DFT results

PET-MAD-S 1.6 (machine-learned potential) predicts that BeO (space group F-43m, No. 216) has a structural energy difference relative to the P42/mnm form of -0.05 meV per atom.
MS-PBEl gives TaS2 (space group Pa-3, No. 205) (remark: doubtful: it includes the strain energy of another functional's geometry) a structural energy difference relative to the P42/mnm form of 301.8 meV per atom.